Calculated properties

compound & symmetry & theory & calculated bandgap energy [eV] \\
\hline
cubic CuInCr$_4$S$_8$ & F$\bar{4}$3m, cubic & HSE06 & 1.84 \\
trigonal OsBeGe & P3$_1$12, trigonal & r2SCAN & 0.38 \\